## HfSi2N4 [Pm]
PBE results
mean atomic volume: 13 Å^3/atom

## ZrSnS2Se2 [P2/m], 2D sheet, 1 layer thick
PBE+D3(BJ) results
⟨dNN⟩: 2.620 Å
thickness between the outermost atoms: 3.256 Å
unit-cell edge length a: 3.713 Å
unit-cell edge length b: 6.555 Å

## Ni-Pt compound NiPt [R-3m], (11-20)-oriented surface, 8.0 Å thick film
MEAM (force field) results
surface formation energy: 2.1 J m-2

## ZrTiGe2Si2 [C2], (100) surface, 4.4 Å film
LDA results
work function Φ: 4.3 eV

## BiSb3Se3Te3 [Cm], neutral Te vacancy (site 3 of 3), simulation box of 30 atoms
r2SCAN+D3(BJ) results
average nearest-neighbor outward relaxation at the defect site: -0.119 Å
maximum displacement of a host atom from its unrelaxed position: 0.370 Å

## θ-Al2O3, (100)-oriented surface, 11.6 Å thick film
PBE results
⟨dNN⟩: 1.803 Å
slab thickness d between the centres of the outermost atoms: 9.727 Å
shortest nearest-neighbor distance: 1.766 Å

## AlIn3AsSb3 [R3m]
PBEsol results
ΔEf: -0.1 eV per atom

## Ti3Ta3Al2C4 (titanium tantalum aluminum carbide) [P3m1], neutral C vacancy (site 2 of 4), simulation box of 48 atoms
r²SCAN results
average nearest-neighbor outward relaxation at the defect site: 0.053 Å
maximum displacement of a host atom from its unrelaxed position: 0.060 Å